Computed values

With PBEsol on HSE06 geometries, we obtain for the V(Al)-Mg(Al) associate in w-aluminum nitride (charge -1, spin 3/2, about Cs symmetry, nucleus: Al with 4 N at 1.86 to 1.89 Å, 5.01 Å from the atom with the most spin, mean of 2 alike) (remark: the isotropic part lacks core polarization) an isotropic ²⁷Al HFCC of -7.59 MHz and a ²⁷Al anisotropic hyperfine constant b (A∥ = a + 2b) of 0.33 MHz.

With HSE, we obtain for the N(O)-Mg(Al) associate in α-alumina [No. 167] (charge +3, spin 1/2, about C1 symmetry, nucleus: Al with 6 O at 1.84 to 1.97 Å, 2.73 Å from the atom with the most spin) (remark: the isotropic part lacks core polarization) an isotropic ²⁷Al HFCC of 17.8 MHz and a ²⁷Al anisotropic hyperfine constant b (A∥ = a + 2b) of 2.38 MHz.